At the r²SCAN+rVV10//rev-vdW-DF2 level, the reaction Ni(iPr-amd)2* → Ni(iPr-amd)* + iPr-amd* on Al/Ni-terminated NiAl(110) precovered with 0.6 iPr-amd per nm² (1.64 nm² cell, iPr-amd: N,N'-diisopropylacetamidinate) (remark: the same calculation in rev-vdW-DF2 missed its lab check on clean surfaces' barriers; the barrier may be far too high, as the top wasn't joined to the reactant; any barrier to entering the layer is left out; no saddle, as the path falls straight to the products; the top lies below the separated reactants or products) shows an E<sub>max</sub> of the proposed path vs. gas-phase reactant of -1.20 eV.
At the optB88-vdW//rev-vdW-DF2 level, O<sub>3</sub>* → O<sub>2</sub>* + O* on Cp-precovered Ru(0001) (1.3 Cp/nm²) (1.59 nm² surface supercell) (remark: the same calculation in rev-vdW-DF2 missed its lab check on clean surfaces' barriers; no saddle, as the path falls straight to the products; a reactant or product has no intact minimum; further bonds break past the saddle) shows an E<sub>max</sub> of the proposed path vs. gas-phase reactant of -3.64 eV.